At the RPBE at r2SCAN's lattice level, C on Si's site next to Mg on Si's site in β-Si3N4 (P63/m) (charge 0, C1 symmetry) (remark: further local modes may be missing) shows a defect bond length d_C-N (shortest) of 1.320 Å.
At the PBEsol at r2SCAN's lattice level, a N_O-C_O pair in alpha-quartz SiO₂ (charge +1, C1 symmetry) shows a d(C–N) at the defect of 1.332 Å.